DFT results

- 180° (010) wall between ferroelectric domains of Pca21 orthorhombic HfO2, tetragonal pattern preserved across the wall, polar layers aligned: LDA on r2SCAN+rVV10 geometries (remark: not checked against measurements; may be far too low, as this method favours a form midway through the step) barrier to translate the whole wall by one step with each O remaining in its original cation tetrahedron 60.1 mJ/m²
- R3c-LiTaO3, 180° wall on (10-10), X-wall, -1% biaxial strain in the basal plane: HSE06 on r2SCAN+rVV10 geometries (remark: not checked against measurements; the cell's two walls differ) DW migration barrier (whole wall, one step) 13.3 mJ/m²